fluorite-type strontium fluoride(110) surface, 10.4 Å film
functional: PW91
remark: doubtful: it includes the strain energy of another functional's geometry
surface energy per unit area: 0.53 J m-2
measured: SrF2 (fluorite, Fm-3m): surface energy 0.356 J/m² (controlled cleavage)

Al3P2As in No. 44
functional: PBE+D3
hole effective mass (harmonic mean over directions): 0.320 mₑ